Computed values

formula  space group  experiment  functional  result
Ca3Sb4O13  No. 160  -  r²SCAN  density ρ 4.92 g/cc; cohesive energy Ec 4.78 eV atom⁻¹
ordered K0.5Na0.5LuO2  No. 166  -  r²SCAN  density ρ 6.96 g/cc; E_hull (compound itself excluded from the hull) 3 meV per atom; cohesive energy Ec 5.75 eV atom⁻¹
Ni2TbP2  No. 139  -  r²SCAN  density ρ 8.06 g/cc; E_hull (compound itself excluded from the hull) -15 meV per atom; N(EF) 0.30 per eV per atom
ZrOI2  No. 160  -  r2SCAN+rVV10  density ρ 6.19 g/cc; E_hull (compound itself excluded from the hull) 174 meV per atom; cohesive energy Ec 4.85 eV atom⁻¹
MgNaSb  No. 129  -  r2SCAN+rVV10  density ρ 3.46 g/cc; E_hull (compound itself excluded from the hull) -121 meV per atom; cohesive energy Ec 2.56 eV atom⁻¹
AgK4Br5  No. 166  -  r2SCAN+rVV10  density ρ 3.44 g/cc; E_hull (compound itself excluded from the hull) 19 meV per atom; cohesive energy Ec 3.08 eV atom⁻¹
Ni3Ag2Ge  P-1  -  r²SCAN  density ρ 9.60 g/cc; E_hull (compound itself excluded from the hull) 116 meV per atom; cohesive energy Ec 3.98 eV atom⁻¹; N(EF) 0.47 per eV per atom
La2BaC6  No. 139  -  r2SCAN+rVV10  density ρ 4.86 g/cc; E_hull (compound itself excluded from the hull) 72 meV per atom; cohesive energy Ec 6.52 eV atom⁻¹; N(EF) 0.26 per eV per atom
CsAu(BrO3)4  C2  -  r²SCAN  density ρ 4.37 g/cc; E_hull (compound itself excluded from the hull) 281 meV per atom; cohesive energy Ec 2.46 eV atom⁻¹
Re2BaSi2  No. 139  -  r²SCAN  density ρ 9.10 g/cc; cohesive energy Ec 5.46 eV atom⁻¹; N(EF) 0.58 per eV per atom
Sn2SrBr6  No. 12  -  rev-vdW-DF2  density ρ 4.59 g/cc; E_hull (compound itself excluded from the hull) 21 meV per atom
UPt3  R-3m  UPt3 (hexagonal, P63/mmc): density 19.4 g/cm³  r²SCAN  density ρ 19.13 g/cc; E_hull (compound itself excluded from the hull) -72 meV per atom; cohesive energy Ec 6.51 eV atom⁻¹; N(EF) 0.95 per eV per atom
InLaO2  No. 166  -  r²SCAN  density ρ 6.20 g/cc; cohesive energy Ec 5.34 eV atom⁻¹
InCdHgZr  No. 47  -  PBE  density ρ 9.89 g/cc; E_hull (compound itself excluded from the hull) -52 meV per atom; cohesive energy Ec 2.57 eV atom⁻¹; N(EF) 0.38 per eV per atom
lithium hydroxide  No. 129  density 1.46 g/cm³  r²SCAN  density ρ 1.50 g/cc; E_hull (compound itself excluded from the hull) -74 meV per atom
TaScN2  No. 194  -  r²SCAN  density ρ 9.83 g/cc; cohesive energy Ec 7.26 eV atom⁻¹
ThPbF6  No. 11  -  r2SCAN+rVV10  density ρ 8.27 g/cc; cohesive energy Ec 5.64 eV atom⁻¹
Y2CsTe3  No. 164  -  PBE  density ρ 5.33 g/cc; E_hull (compound itself excluded from the hull) 10 meV per atom; cohesive energy Ec 4.11 eV atom⁻¹; N(EF) 0.31 per eV per atom
RhYSr3O6  No. 167  -  r²SCAN  density ρ 5.85 g/cc; E_hull (compound itself excluded from the hull) -56 meV per atom; cohesive energy Ec 5.73 eV atom⁻¹
α-titanium nitride bromide  No. 59  -  r2SCAN+D4  density ρ 4.25 g/cc
Pt5Ba4Cs  No. 63  -  PBE  density ρ 8.55 g/cc; E_hull (compound itself excluded from the hull) 51 meV per atom; cohesive energy Ec 4.25 eV atom⁻¹; N(EF) 0.30 per eV per atom
AlBa3N3  No. 176  -  r²SCAN  density ρ 4.92 g/cc; E_hull (compound itself excluded from the hull) 70 meV per atom; cohesive energy Ec 4.31 eV atom⁻¹
BeZnSe2  No. 122  -  r2SCAN+rVV10  density ρ 4.93 g/cc; E_hull (compound itself excluded from the hull) 9 meV per atom; cohesive energy Ec 3.62 eV atom⁻¹
CuLuS2  No. 156  -  r²SCAN  density ρ 6.48 g/cc; E_hull (compound itself excluded from the hull) -19 meV per atom; cohesive energy Ec 5.09 eV atom⁻¹